Calculated properties

When CuIrTe2 (P3m1) is calculated with r2SCAN+D4, the first-step O2 uptake by mass is 3.1 %.

We ran r2SCAN meta-GGA on hexagonal NaSnN (P63mc) and found that its first-step O2 uptake by mass is 1.8 %.

When tetragonal NaLaTe4 (P4/nbm) is calculated with r2SCAN+rVV10, the first-step O2 uptake by mass is 1.9 %.

When orthorhombic CuN2I (Pmn21) is calculated with r2SCAN meta-GGA, the first-step O2 uptake by mass is 1.5 %.